Calculated properties

r2SCAN+rVV10//rev-vdW-DF2 run on cleavage of SiClCH₂CHCH₂* into CH₂CHCH₂* and SiCl* on MnP-type RhSi(011) terminated by Si (axis convention b < a < c) (remark: not checked against measurements) finished: reaction energy for separately adsorbed reactants and products = 0.32 eV
HSE06-D3(BJ)//r2SCAN+rVV10 run on a-Si₃N₄ with 4.3 NH₂/nm² and 4.3 NH/nm², reaction [C5H7O2]* + Mo(PhEt)2 → [C5H7O2]Mo(PhEt)* + PhEt (Mo(PhEt)2 = bis(ethylbenzene)molybdenum) at a full inhibitor layer of acetylacetone (enol) (bound by Hacac + NH2* → C5H7O2* + NH3; 3.4 per nm²), 1.16 nm² periodic slab model (remark: not checked against measurements; its edge-sharing tetrahedra may be unusually reactive; one patch of a glass that a learned potential made; the slab has a lower form) finished: reaction energy from the separated reactants to the separated products = 1.48 eV
rev-vdW-DF2 run on scission of surface-bound CH₂CH into surface-bound CH₂ and CH on Ru(0001) (remark: not checked against measurements) finished: reaction energy for separately adsorbed reactants and products = -0.38 eV
r2SCAN+rVV10//rev-vdW-DF2 run on *CH₃NH₂ → *CH₃NH + *H over Ni(111) (remark: not checked against measurements) finished: reaction energy for separately adsorbed reactants and products = -0.02 eV
RPBE//rev-vdW-DF2 run on fragmentation of adsorbed SiCl₃CH₃ into CH₃ and SiCl₃ adspecies on Si-terminated t-MoSi₂(112) (remark: not checked against measurements) finished: reaction energy for separately adsorbed reactants and products = -0.99 eV
RPBE//rev-vdW-DF2 run on N transfer from adsorbed NHN to the Hf/N-terminated HfN(100) surface to give NH* and N* (remark: not checked against measurements; the program warned about an electronic state) finished: reaction energy for separately adsorbed reactants and products = -0.05 eV
r2SCAN+rVV10//rev-vdW-DF2 run on the reaction Ta(NH2)Br* → Ta(NH)Br* + H* on N-terminated ε-TaN(10-11) (remark: this method puts whole depositions too far uphill) finished: reaction energy for separately adsorbed reactants and products = -1.08 eV
rev-vdW-DF2 run on surface reaction TiH(NH)F_ads → TiHF_ads + NH_ads at the N/Ti-terminated (100) surface of TiN (remark: this method puts whole depositions too far uphill) finished: reaction energy for separately adsorbed reactants and products = 2.17 eV